{"formula": "a-InGaZnO₄", "case": "O atom (bonded to 1 In, 1 Ga and 2 Zn; 2.68 Å from the defect) at interstitial H (charge -1; as H on metal; nearest metals Zn at 1.7 Å, In at 1.8 Å, Ga at 2.9 Å, Zn at 3.0 Å and In at 3.2 Å)", "xc": "DFT (r2SCAN)", "remark": "not checked against measurements; a learned potential made the glass; usually not the lowest form at this charge; includes a lasting rearrangement of the glass; without the cell's charged background, about 0.2 eV higher per unit of positive charge; with the core hole its sign may differ", "initial-state ΔBE(O 1s) vs. the O mean in the defect-free film [eV]": 0.26, "initial-state O 1s core-level shift (CLS) from the same atom's binding energy in the pristine structure [eV]": -0.11}
{"formula": "clean Si(001)-2×1 with +1.5% in-plane biaxial strain", "case": "reaction As (adatom) + Si (top layer) → As (top layer) + Si (adatom) (incorporation of an adatom), 2.44 nm² simulation cell", "xc": "HSE06-D3(BJ)//r2SCAN+rVV10", "remark": "not checked against measurements", "E_incorp (negative if energetically favourable) [eV]": -0.33}
{"formula": "amorphous Al₂O₃ with 7.2×10¹⁴ OH/cm²", "case": "reaction O-H* + MoOCl4 → O-MoOCl3* + HCl at a full inhibitor layer of (dimethylamino)trimethylsilane (bound by SiMe3(NMe2) + H* → SiC3H9* + C2H7N; 2.7 per nm²), less one molecule per cell,, 1.11 nm² supercell, gas pressure 10 Pa", "xc": "transition-state theory on HSE06-D3(BJ)//r2SCAN+rVV10", "remark": "not checked against measurements; one patch of a glass that a learned potential made; the slab has a lower form; with estimated vibrations", "log10 of the net turnover frequency in s⁻¹ at 250 °C, neglecting competing reactions": 4.2, "log10 of the net turnover frequency in s⁻¹ at 400 °C, neglecting competing reactions": 4.1, "log10 of the net turnover frequency in s⁻¹ at 550 °C, neglecting competing reactions": 4.0}
{"formula": "HfCuSi", "sg": "Pnma", "case": "r2SCAN structure, axes b < a < c", "xc": "LAK", "mean Fermi velocity vF [×10⁵ m/s]": 4.36}
{"formula": "monoclinic HfO₂", "sg": "No. 14", "case": "sulfur atom occupying an oxygen lattice site (SO), charge +3, spin 1/2, on the O site with 3 Hf at a mean 2.08 Å, about C1 symmetry, nucleus: O with 3 Hf at 2.06 to 2.15 Å, 2.53 Å from the atom with the most spin", "xc": "hybrid DFT (HSE06)", "remark": "this charge is never the stable one", "¹⁷O A_iso [MHz]": -26.9, "anisotropic part b of the ¹⁷O hyperfine interaction (A∥ = a_iso + 2b) [MHz]": -14.3, "¹⁷O quadrupolar coupling constant CQ [MHz]": 1.31, "asymmetry parameter of the electric-field-gradient (EFG) tensor": 0.55, "Voronoi atomic spin population ρ [electrons]": 0.088, "s-orbital spin population in the atom's PAW sphere [electrons]": 0.004}
{"formula": "the reaction cyclo[CCCH2CH2CCCH2CH2]* + O* → cyclo[CCCH2CH2CCCH2CH]* + OH* on Ir(211)", "xc": "rev-vdW-DF2", "carbon-hydrogen distance in the activated complex (bond being broken) [angstrom]": 1.59, "H–O distance in the transition state, forming bond [angstrom]": 1.12, "magnitude of the TS imaginary frequency with the slab atoms held fixed [cm^-1]": 1009, "q_Bader(ads) at the TS [e]": -1.17, "zero-point energy contribution to the forward activation barrier [eV]": -0.20}
{"formula": "amorphous SiO2 with 4.1 F per nm²", "case": "reaction HfCl4 → HfCl3* + Cl* (opening one of the surface's Si-O bonds), 1.45 nm² cell", "xc": "optB88-vdW//r2SCAN+rVV10", "remark": "not checked against measurements; one patch of a glass that a learned potential made; the slab has a lower form", "reaction energy before product desorption, relative to the separated reactants [eV]": -0.73}
{"formula": "SiOₓ glass (x = 1.5, simulated as Si₄₄O₆₆)", "case": "reaction Si-Si + HF → Si-F + H-Si of one molecule with one Si-Si bond, for a typical Si–Si bond of 2.32 Å, with 3 O and 1 Si neighbors on the attacked atom and 2 O and 2 Si on the leaving atom, whose other bonds make angles of 97°, 109° and 130° with this bond", "xc": "r2SCAN+rVV10", "remark": "barely checked against measurements; the glass is a bond-switching model; other bonds change too; probably about 0.2 eV too low, to judge by coupled cluster on molecules; the highest of 2 saddles; leaves out any barrier to the bond's final parting; a higher saddle may lie on the way", "energy of the activated complex relative to the free gas and the bare glass [eV]": 1.22, "activation barrier ΔE‡ referenced to the molecule's most stable precursor state at the bond [eV]": 1.35}
{"formula": "reaction Ru(acac)3(g) + 3/2 H2(g) → Ru(s) + 6 C2H4(g) + 3 CO2(g)", "case": "acac: acetylacetonate", "xc": "optB88-vdW//rev-vdW-DF2", "remark": "this method missed its lab check, putting depositions too far uphill", "electronic reaction energy ΔEr [eV]": 3.09, "free energy change of the reaction at 200 °C, 1 bar of each gas [eV]": -2.18, "free energy change of the reaction at 300 °C, 1 bar of each gas [eV]": -3.22, "free energy change of the reaction at 400 °C, 1 bar of each gas [eV]": -4.24}
{"formula": "bare Ta(110)", "case": "ordered monolayer of the phosphonic acid C12H27O3P (R-PO(OH)2 → RPO3H* + ½ H2, R = dodecyl)", "xc": "BEEF-vdW on rev-vdW-DF2 geometries", "remark": "not checked against measurements; a small difference, which magnifies errors", "incremental reaction energy per added molecule (3.72 → 4.35 nm⁻², negative if exothermic) [eV]": -4.7, "incremental reaction energy per added molecule (4.35 → 5.21 nm⁻², negative if exothermic) [eV]": -0.8}
{"formula": "amorphous multicomponent oxide with In, Ga and Zn cations in a mole ratio of 2:1:3", "case": "O atom (neighbours Ga at 1.86 Å (which has 3 O), In at 2.14 Å (5 O), In at 2.16 Å (6 O); 2.9 Å from the defect) at an O vacancy (charge +1; the missing O was bonded to 1 In, 1 Ga and 2 Zn; nearest metals Ga at 1.8 Å, Zn at 2.2 Å, Zn at 2.3 Å, In at 2.5 Å and Zn at 3.5 Å)", "xc": "LAK on r2SCAN geometries", "remark": "a learned potential made the glass; this form is never the stable one in HSE06", "s-orbital spin population in the atom's PAW sphere [electrons]": 0.005, "on-site p spin magnetisation within the PAW radius [electrons]": 0.044}
{"formula": "GaN", "case": "pair made of an arsenic atom occupying a nitrogen lattice site and a nitrogen vacancy (AsN–VN), charge +1, atom: N with 4 Ga at 1.90 to 2.00 Å, 3.2 Å from the defect", "xc": "DFT (r2SCAN)", "ground-state partial charge on nitrogen from Bader analysis [e]": -1.59, "Bader charge difference Δq of N (defective minus pristine crystal) [e]": 0.02}